1. Si(100)-(2×1) with one NH2 and one H on each dimer (NH2 all on the same side of the row) and adsorbed NO, molecular adsorption, coverage 0.85 nm⁻²: r²SCAN+rVV10 (remark: at best metastable, as a reacted form is lower in r2SCAN+rVV10) N-H(surf)···N hydrogen bond length (shortest, H···N) 2.26 Å, largest change in nitrogen-oxygen bond length on adsorption 0.008 Å
2. adsorbed HCOOH on a hydroxylated rutile SnO2(110) slab with 4.7 terminal OH and 4.7 bridging OH per square nanometre, molecular adsorption, coverage 0.78 nm⁻²: r²SCAN+rVV10 closest H···O hydrogen-bonding contact from adsorbate O-H to the acceptor O 1.38 Å, largest change in oxygen-hydrogen bond length on adsorption 0.103 Å, largest change in carbon-oxygen bond length on adsorption -0.046 Å, largest change in carbon-hydrogen bond length on adsorption 0.001 Å